Calculated properties

Calculations on a neutral tungsten vacancy (V(W)) in cubic TiWMoAl (F-43m, #216) (32-atom cell, from the pure elements) with optB86b-vdW (remark: doubtful: it includes the strain energy of another functional's geometry) yield a defect formation enthalpy ΔH_f of 1.7 eV.
With PBEsol+DMFT, we obtain for B substituting for C in ScMnFe2C (P4/mmm) (1 in 8) a largest paramagnetic-state d-shell local moment at long times of 1.419 μB and a max. d-shell μ_inst of 2.280 μB.
With MEAM (force field), we obtain for Pd4Cu5 (Immm) (remark: without LO-TO splitting) a maximum zone-center phonon frequency (no LO-TO splitting) of 205 cm⁻¹.
Calculations on a neutral zirconium vacancy (V(Zr)) (3-fold site) in trigonal Hf2Zr3N4 (P-3m1, #164) (36-atom cell) with HISS yield a DOS within ~0.4 eV of E_F of 0.318 states/eV per atom.
With HSE, we obtain for tetragonal CaLaYAg(110) surface (P4mm, #99) (10.2 Å film) (remark: doubtful: it includes the strain energy of another functional's geometry) a surface energy of 0.7 J m⁻².
With MACE-MPA-0 (machine-learned potential), we obtain for tetragonal ZrMo4(100) surface (I4/m, #87) (10.7 Å film) a surface energy of 2.5 J m⁻².
With HSE, we obtain for hexagonal AuAg5(10-10) surface (P-62m, #189) (4.3 Å film) (remark: doubtful) a DOS within ~0.2 eV of E_F of 0.296 states/eV per atom.
Calculations on tetragonal KCaAs(100) surface (P4/nmm, #129) (12.7 Å film) with r²SCAN+D3(BJ) yield an EA of 2.3 eV.
With r²SCAN, we obtain for monoclinic TiMoSi4(110) surface (C2/m, #12) (10.1 Å film) a surface energy of 1.5 J m⁻².
Calculations on tetragonal TaPt4(110) surface (I4/m, #87) (13.3 Å film) with r²SCAN+SOC (remark: doubtful: it includes the strain energy of another functional's geometry) yield a surface energy of 2.3 J m⁻².
With r²SCAN, we obtain for neutral germanium on the rhodium site (Ge(Rh)) (site 1 of 3) in tetragonal La2Rh4Ge3Si (P-4m2, #115) (40-atom cell) a DOS within ~0.4 eV of E_F of 0.585 states/eV per atom.
Calculations on tetragonal VW2Cr3(101) surface (P4/mmm, #123) (11.2 Å film) with HSE yield an E_vac − E_F of 3.9 eV.
With GGA-PBEsol, we obtain for monoclinic Sc2Ge2Te5(010) surface (Cm, #8) (8.8 Å film) an EA of 4.0 eV.
With HISS, we obtain for trigonal CsHgInCl6(11-20) surface (P312, #149) (10.1 Å film) an EA of 3.9 eV.
With GGA-PBEsol, we obtain for the (001) surface of Co8In (I4/mmm) (5.3 Å film) a magnetic moment of 1.5 μB/atom.
With GGA-PBEsol, we obtain for CsKAl2Te4 (C2) an orientationally averaged effective hole mass (harmonic average) of 0.676 m_0, an isotropic shear modulus μ (Hill approximation) of 5.43 GPa, an E_Hill of 14.22 GPa, a highest phonon frequency at q = 0 for the cell used in the calculation of 352.3 cm⁻¹, a Poisson's ratio (Hill) of 0.309 and a polycrystalline longitudinal sound velocity of 2.207 km/s.